[DFT (r2SCAN)] amorphous In-Ga-Zn oxide (In:Ga:Zn = 2:3:1), O atom (bonded to 1 In and 2 Ga; 2.76 Å from the defect) at an O vacancy holding one H (charge +1; as H on metal; the missing O was bonded to 2 Ga and 1 Zn; nearest metals Ga at 1.7 Å, Zn at 2.2 Å, Ga at 2.2 Å, Zn at 2.8 Å and Ga at 3.2 Å) (remark: not checked against measurements; a learned potential made the glass; includes a lasting rearrangement of the glass; without the cell's charged background, about 0.2 eV higher per unit of positive charge; with the core hole its sign may differ): initial-state O 1s binding-energy shift (relative to its element's mean in the defect-free film) = 0.34 eV, initial-state O 1s binding-energy shift (relative to the same atom without the defect) = 0.14 eV
[DFT (r2SCAN)] indium zinc oxide (amorphous, 1 In per 2 Zn), O atom (bonded to 2 In and 2 Zn; 2.77 Å from the defect) at interstitial H (charge +1; as a hydroxyl; nearest metals Zn at 2.4 Å, Zn at 2.5 Å, In at 2.7 Å, In at 2.7 Å and Zn at 3.0 Å) (remark: not checked against measurements; a learned potential made the glass; without the cell's charged background, about 0.2 eV higher per unit of positive charge; with the core hole its sign may differ): initial-state O 1s binding-energy shift (relative to its element's mean in the defect-free film) = 0.02 eV, initial-state O 1s binding-energy shift (relative to the same atom without the defect) = 0.08 eV